formula	symmetry	system	method	remark	work function [eV]	lab value
(100) rutile-type chromium dioxide surface	-	11.0 Å thin film	r²SCAN	-	6.62	-
(001) Ca2ScO3 surface	#71	19.7 Å thin film	GGA-PBEsol	-	3.27	-
(100) Sc4SbTe3 surface	#139	11.6 Å thin film	HISS	-	3.34	-
(100) TaWMo surface	#42	7.9 Å thin film	GGA-PBEsol	-	4.17	-
TiSnSSe3	Pm	sheet, 1 layer	r²SCAN	-	5.99	-
Ca2Cu3O5	Cmmm	(100) surface, 7.7 Å film	WC	doubtful	4.61	-
metallic lithium	-	slab model of the (0001) surface, thickness ≈ 15 Å	r²SCAN	-	3.32	-
(110) Ca2BiAs surface	#123	10.0 Å thin film	HSEsol	-	3.90	-
(110) Ag5SF4 surface	#87	11.0 Å thin film	HSE	-	7.58	-
YNb2B6	-	slab model of the (10-10) surface, film thickness ca. 14 Å, Miller–Bravais indices {11-20} in the hexagonal parent, Ta substitution at the outermost Nb positions	GGA-PBEsol	-	5.22	-
(110) Ca5ZnIn4 surface	#123	5.3 Å thin film	HSE	doubtful: the cells may differ in a second way, such as a distortion that only some of them made, so their differences needn't come from the stated change	3.03	-
Hf3Si2	P4/mbm	(101) surface, 6.4 Å film	GGA-PBEsol	-	3.76	-
CaZn2AlSi	-	slab model of the (100) surface, ~12 Å thick ({100} of the parent tetragonal lattice), outermost Ca replaced by Li	HSE	-	4.34	-
(110) Ti2NbSn surface	#63	10.4 Å thin film	r²SCAN	-	4.17	-
(11-20) SrRuGe3 surface	#194	12.3 Å thin film	HSE12	-	4.11	-
(100) Ti2TaW2Mo4 surface	#12	6.4 Å thin film	rVV10	-	4.48	-
(0001) iron surface	#166	7.7 Å thin film	AM05	-	5.10	Fe (Im-3m): work function = 4.81 eV
(100) Au3Ag2In2 surface	#12	9.2 Å thin film	r²SCAN	-	4.49	-
UB2C	Pmma	(001) surface, 8.1 Å film	SG4	-	4.37	-
TiMoN	P4/nmm	(100) surface, 7.6 Å film	MS1	-	3.43	-
Ni2Cu	I41/amd	(001) surface, 5.2 Å film	HSE	doubtful	4.24	-
Fe5Co6Al	-	(001) film, about 12 Å thick ({110} on the underlying cubic axes), with Cu for the outermost Co	r²SCAN	-	4.96	-
(010) Ba2IrPdIn4 surface	#38	6.8 Å thin film	r²SCAN	-	3.01	-
(11-20) MgSc2Pd4Sn surface	#166	6.8 Å thin film	HSE	-	4.09	-